DFT results

## tetragonal SRO (I4/mcm, no. 140), +2.4% axial strain along [100] at fixed cross-section
r²SCAN results
mean nearest-neighbour distance: 2.118 Å
minimum first-shell distance around Ru: 1.998 Å
longest Ru bond length in the first coordination shell: 2.005 Å

## Sn₃S₂Se (P-3m1, no. 164), [0001]–[1-100] shear strain: +1.8%
GGA-PBE results
mean nearest-neighbour distance: 2.920 Å
minimum first-shell distance around S: 2.906 Å
longest S bond length in the first coordination shell: 2.947 Å

## GeZr₃O₈ (Pmm2, no. 25), fixed HfZr₃O₈ cell
DFT-LDA results
mean nearest-neighbour distance: 1.964 Å
mean bond length between the Ge site and its 8 nearest neighbours: 2.180 Å

## In₅GaAlN₇ (R3m, no. 160), under biaxial strain of +2.4% in the (0001) plane, other dimensions fixed
GGA-PBE results
mean nearest-neighbour distance: 2.101 Å
minimum first-shell distance around Al: 1.890 Å
longest Al bond length in the first coordination shell: 2.108 Å

## InGaAlP3 (P3m1), -2.25% uniaxial strain along [1-100], other dimensions held
GGA-PBE results
mean nearest-neighbour distance: 2.392 Å
minimum first-shell distance around P: 2.363 Å
longest P bond length in the first coordination shell: 2.563 Å

## SnCdO₂ (P4mm, no. 99), fixed SnZnO₂ cell
rev-vdW-DF2 results
mean nearest-neighbour distance: 2.194 Å
mean bond length between the Cd site and its 4 nearest neighbours: 2.197 Å

## rubidium tantalate (Amm2, no. 38), fixed KTaO₃ cell
GGA-PBE results
remark: doubtful
mean nearest-neighbour distance: 2.150 Å

## TiSi2O6 (C2), on the lattice of SnSi2O6
GGA-PBE results
mean nearest-neighbour distance: 1.650 Å
mean bond length between the Ti site and its 4 nearest neighbours: 1.815 Å

## PdNiSi₂ (Pmn2₁, no. 31), +2.4% axial strain along [010] at fixed cross-section
GGA-PBEsol results
mean nearest-neighbour distance: 2.347 Å
minimum first-shell distance around Si: 2.342 Å
longest Si bond length in the first coordination shell: 2.730 Å

## CsBaI3 (Pm-3m), on the lattice of CsPbI3
GGA-PBE results
mean nearest-neighbour distance: 3.469 Å
mean bond length between the Ba site and its 6 nearest neighbours: 3.203 Å

## CsAuBr₂Cl (Cm, no. 8), [100]–[010] shear strain: +2.25%
GGA-PBEsol results
mean nearest-neighbour distance: 2.685 Å
minimum first-shell distance around Cs: 3.742 Å
longest Cs bond length in the first coordination shell: 3.905 Å

## indium monotelluride, 2D form
GGA-PBE results
mean nearest-neighbour distance: 2.854 Å
thickness between the outermost atoms: 5.594 Å
unit cell dimension a: 4.383 Å
mean bond length between the Te site and its 3 nearest neighbours: 2.885 Å

## Ge2BiSbS5 (R3m), +4.5% uniaxial strain along [1-100], other dimensions held
rev-vdW-DF2 results
mean nearest-neighbour distance: 2.644 Å
minimum first-shell distance around Bi: 2.710 Å
longest Bi bond length in the first coordination shell: 3.028 Å

## iron(II) selenide (Cmme, no. 67), under biaxial strain of +2.4% in the (001) plane, other dimensions fixed
rev-vdW-DF2 results
mean nearest-neighbour distance: 2.342 Å
minimum first-shell distance around Se: 2.342 Å
longest Se bond length in the first coordination shell: 2.342 Å

## Cd₂STe (P3m1, no. 156), under biaxial strain of +4.5% in the (0001) plane, other dimensions fixed
GGA-PBEsol results
mean nearest-neighbour distance: 2.658 Å
minimum first-shell distance around Cd: 2.558 Å
longest Cd bond length in the first coordination shell: 2.860 Å

## Ba2STe (R-3m), +1.5% biaxial strain in the (0001) plane, other dimensions held
r²SCAN results
mean nearest-neighbour distance: 3.354 Å
minimum first-shell distance around S: 3.303 Å
longest S bond length in the first coordination shell: 3.303 Å

## Sr₂RuSnO₆ (I4/m, no. 87), +1.6% axial strain along [001] at fixed cross-section
GGA-PBEsol results
mean nearest-neighbour distance: 2.119 Å
minimum first-shell distance around Sn: 2.055 Å
longest Sn bond length in the first coordination shell: 2.112 Å

## TaSiC₂ (P3m1, no. 156), fixed TiSiC₂ cell
GGA-PBEsol results
mean nearest-neighbour distance: 1.902 Å
mean bond length between the Ta site and its 4 nearest neighbours: 2.027 Å

## ZrTiBi₂Br₂, 2D form
GGA-PBE results
mean nearest-neighbour distance: 2.760 Å
thickness between the outermost atoms: 4.313 Å
unit cell dimension a: 3.352 Å
unit-cell edge length b: 6.836 Å
mean bond length between the Bi site and its 3 nearest neighbours: 3.028 Å

## TaMoTe₄, 2D form, biaxial strain ε∥ = +1%
GGA-PBE results
mean nearest-neighbour distance: 2.766 Å
thickness between the outermost atoms: 3.738 Å
minimum first-shell distance around Te: 2.753 Å
longest Te bond length in the first coordination shell: 2.823 Å

## CdMnTe₂ (Cmmm, no. 65), under biaxial strain of +2% in the (100) plane, other dimensions fixed
GGA-PBE results
mean nearest-neighbour distance: 3.001 Å
minimum first-shell distance around Mn: 3.000 Å
longest Mn bond length in the first coordination shell: 3.053 Å

## ZrTaNb₄N₆ (C2/m, no. 12), under biaxial strain of +2% in the (100) plane, other dimensions fixed
r²SCAN results
mean nearest-neighbour distance: 2.219 Å
minimum first-shell distance around Zr: 2.197 Å
longest Zr bond length in the first coordination shell: 2.285 Å

## SnCSi₂O₈ (C2, no. 5), under biaxial strain of +3% in the (010) plane, other dimensions fixed
GGA-PBE results
mean nearest-neighbour distance: 1.568 Å
minimum first-shell distance around Sn: 1.965 Å
longest Sn bond length in the first coordination shell: 1.990 Å

## V₃MoO₆ (R3, no. 146), fixed Nb₃MoO₆ cell
GGA-PBEsol results
remark: doubtful
mean nearest-neighbour distance: 2.056 Å
mean bond length between the V site and its 6 nearest neighbours: 2.087 Å

## SnPbO₃ (Amm2, no. 38), fixed SnGeO₃ cell
DFT-LDA results
mean nearest-neighbour distance: 2.070 Å
mean first-shell distance ⟨R⟩ for the Pb site: 2.395 Å

## Na₃V₆N₁₁ (P4bm, no. 100), under biaxial strain of +3.6% in the (100) plane, other dimensions fixed
r²SCAN results
mean nearest-neighbour distance: 1.916 Å
minimum first-shell distance around N: 1.764 Å
longest N bond length in the first coordination shell: 1.897 Å

## PbZr3O4F6 (Fm-3m), +1.5% biaxial strain in the (001) plane, other dimensions held
GGA-PBEsol results
mean nearest-neighbour distance: 2.195 Å
minimum first-shell distance around Pb: 2.567 Å
longest Pb bond length in the first coordination shell: 2.567 Å

## TiTaNbC3 (P3m1), +2.25% biaxial strain in the (10-10) plane, other dimensions held
DFT-LDA results
mean nearest-neighbour distance: 2.192 Å
minimum first-shell distance around Ti: 2.170 Å
longest Ti bond length in the first coordination shell: 2.223 Å

## Ag2CuSn (P21/m), +4.5% biaxial strain in the (100) plane, other dimensions held
DFT-LDA results
mean nearest-neighbour distance: 2.755 Å
minimum first-shell distance around Ag: 2.708 Å
longest Ag bond length in the first coordination shell: 3.350 Å

## Mo₂S₃Te, 2D form, biaxial strain ε∥ = +1.5%
r²SCAN results
mean nearest-neighbour distance: 2.463 Å
thickness between the outermost atoms: 3.947 Å
minimum first-shell distance around Mo: 2.405 Å
longest Mo bond length in the first coordination shell: 2.734 Å

## cubic tungsten(VI) oxide, under biaxial strain of +1% in the (001) plane, other dimensions fixed
GGA-PBEsol results
mean nearest-neighbour distance: 1.910 Å
minimum first-shell distance around W: 1.901 Å
longest W bond length in the first coordination shell: 1.920 Å

## TaWSe4, sheet, +2.25% biaxial strain in its plane
GGA-PBEsol results
mean nearest-neighbour distance: 2.555 Å
thickness between the outermost atoms: 3.309 Å
minimum first-shell distance around W: 2.548 Å
longest W bond length in the first coordination shell: 2.555 Å